Simulation summary

[SevenNet-l3i5 (machine-learned potential)] La3Re2O10 (C2/m), -2.25% biaxial strain in the (001) plane, other dimensions held: E_strain = 13.30 meV/atom, direction-averaged in-plane stress σ_ip (positive for tension) = -7.263 GPa
[PBE] PtNi3 (P2/m): average nearest-neighbor distance at the 14-coordinate Ni site = 2.709 Å
[PET-OMAD-S (machine-learned potential)] IrAl3 (P-6m2): Debye temperature (elastic) = 296.4 K
[PBE] Ga2AlSbAs2 (P3m1): computed band gap E_g = 0.00 eV
[r2SCAN] Ti3Ga (Fm-3m): N(E) within ~0.2 eV of E_F = 0.782 states/eV per atom, mean carrier speed at the Fermi energy = 2.865 10⁵ m/s, spin polarisation of the electronic states near the Fermi level = -26.09 %, maximum local spin moment = 1.353 μ_B
[MACE-MPA-0 (machine-learned potential)] ZrMg2 (Fd-3m): E_form = 0.12 eV/atom
[PBE0@PBE] HfZrCl8 (P2), +1% isotropic strain within the (001) plane: computed minimum vertical band gap = 6.024 eV
[PBE+D3(BJ)] TiPBr (P3m1), -0.5% isotropic strain within the (0001) plane (remark: without LO-TO splitting): highest-frequency Γ mode without LO–TO splitting = 393 cm-1
[PBEsol] Te3MoO12 (Pmm2), at the lattice parameters of W3MoO12: average nearest-neighbour interatomic distance = 1.874 Å, average nearest-neighbor distance at the 5-coordinate Te site = 1.902 Å
[PET-OMat-S (machine-learned potential)] LiMg2 (P-3m1), uniaxially strained by +2.25% along [11-20], zero transverse strain: E_strain = 1.519 meV/atom, stress along the uniaxial loading direction (positive for tension) = 0.940 GPa
[PBE] GaTaCGe (R3m): density = 8.029 g/cm3, average nearest-neighbour interatomic distance = 2.162 Å, lattice parameter along the a axis = 3.363 Å, unit cell dimension c = 21.25 Å, average nearest-neighbor distance at the 3-coordinate Ta site = 2.091 Å
[LDA] YScP2 (P4/mmm): E_form = -1.64 eV/atom
[PBE+D3] Si3CO8 (C2), +1.5% isotropic strain within the (001) plane: orientationally averaged effective hole mass (harmonic average) = 2.163 m₀
[PBEsol] Fe4Co3Ni (Cmmm), +1.5% uniaxial strain along [010]: N(E) within ~0.2 eV of E_F = 1.013 states/eV per atom, spin polarisation of the electronic states near the Fermi level = -70.08 %, maximum local spin moment = 2.817 μ_B
[PBEsol] GeSi4 (R3m), +0.75% biaxial strain in the (0001) plane: conduction-band effective mass = 0.27 m₀
[GFN1-xTB (tight binding)] SnSi4 (C2/m): K_0 = 80 GPa
[HSE06@PBE] BaCaHf2O6 (I-42m), at 1.5 gigapascals: computed band gap E_g = 5.96 eV
[PBE] NiIBr, two-dimensional (2D) nanosheet: maximum local spin moment = 1.339 μ_B
[HSE06@PBE] HgBe4Te5 (I-4): computed minimum vertical band gap = 3.027 eV
[PBE] Pd2GeSi (P4/mmm): V/N = 15.1 Å³/atom
[PBEsol] HfZr5N6 (Pmmm), [010], [100] shear strain component = +3.6%: N(E) within ~0.4 eV of E_F = 0.312 states/eV per atom, E_strain = 6.238 meV/atom, τ = 4.564 GPa
[PBE] Pt2CoNi (I-4m2), on the lattice of Fe2CoNi: magnetization M = 0.62 μB per atom
[PBE] InSbTe3, two-dimensional (2D) nanosheet, uniaxially strained by -1% along a shortest lattice vector (remark: doubtful: the cells may differ in a second way, such as a distortion that only some of them made, so their differences needn't come from the stated change): E_strain = -1.541 meV/atom, uniaxial membrane stress (negative in compression) = 0.258 N/m
[MACE-MPA-0 (machine-learned potential)] WMo7 (P2/m): shear modulus (VRH average) = 116.2 GPa, Hill Young's modulus E_H = 310.8 GPa